PBEsol gives the (111) facet of Be₃Mn (Pm3̄m) (film thickness 9.3 Å) a surface energy γ of 2.74 J/m².

PET-OMAD-S (machine-learned potential) predicts that the (110) facet of CsI (Fm3̄m) (film thickness 10.8 Å) has a surface energy γ of 0.13 J/m².